{"compound": "cubic Cu3 Fe4 O12 Y1", "space_group": "Im-3", "system": "spins up-up-down-down", "method": "HSE03", "net spin moment [μB per atom]": 0.0}
{"compound": "tetragonal Co3 Fe1 Mn1 Ni3", "space_group": "P4mm", "system": "+3.6% biaxial strain in the (001) plane, other dimensions held", "method": "PBEsol", "density of states N(E) averaged over approximately EF ± 0.2 eV [states/eV per atom]": 1.111, "spin polarization near the Fermi level [%]": -21.66, "largest atomic spin magnetic moment [μ_B]": 2.952, "mean in-plane stress (negative in compression) [GPa]": 12.93}
{"compound": "rhombohedral cupric sulfide", "space_group": "R3m", "method": "r²SCAN", "volumetric mass density [g/cm^3]": 4.609, "mean nearest-neighbour distance [Å]": 2.232, "cell parameter a [Å]": 3.594, "cell parameter along the c axis [Å]": 46.18, "average distance from the Cu site to its 4 nearest neighbors [Å]": 2.239, "experiment": "CuS (covellite, P63/mmc): density 4.7 g/cm³ (specific gravity of mineral)"}
{"compound": "Ir3Rh3Pt2Al8", "space_group": "C2/m", "method": "rev-vdW-DF2", "density of states N(E) averaged over approximately EF ± 0.4 eV [states/eV per atom]": 0.277}
{"compound": "tetragonal Ni1 Pt6 Ru1", "space_group": "P4/mmm", "system": "on the lattice of RuIr6Ni", "method": "SOGGA", "density of states N(E) averaged over approximately EF ± 0.2 eV [states/eV per atom]": 1.470, "spin polarization near the Fermi level [%]": -6.09}
{"compound": "tetragonal Hf1 O10 V2 W1", "space_group": "P4", "system": "at 7.5 GPa", "method": "r²SCAN", "calculated bandgap [eV]": 1.3}
{"compound": "hcp ruthenium metal", "method": "PBEsol", "cell parameter a [Å]": 2.689, "cell parameter along the c axis [Å]": 4.250, "volumetric mass density [g/cm^3]": 12.61, "mean nearest-neighbour distance [Å]": 2.632, "experiment": "a = 2.7, c = 4.27 Å (hcp, 298 K), density 12.3 g/cm³ (hexagonal, 298 K)"}
{"compound": "orthorhombic KCO2H", "space_group": "Cmcm", "system": "-1% biaxial strain in the (100) plane", "method": "r²SCAN", "electron effective mass [mₑ]": 2.16}
{"compound": "tetragonal Na2 Se4 Si1 Zn1", "space_group": "I-42m", "method": "PBEsol", "electron effective mass [mₑ]": 0.19}
{"compound": "tetragonal Ge2 Y1", "space_group": "I41/amd", "system": "-1% biaxial strain in the (001) plane", "method": "LDA", "average volume per atom [Å³ per atom]": 20}
{"compound": "monoclinic Al4 O12 Sc1 Y3", "space_group": "Pm", "method": "r2SCANh", "calculated bandgap [eV]": 6.2}
{"compound": "rhombohedral Ag4 As2 Cd1", "space_group": "R-3m", "system": "on the lattice of MgAg4As2", "method": "MS-PBEl", "density of states N(E) averaged over approximately EF ± 0.2 eV [states/eV per atom]": 0.213}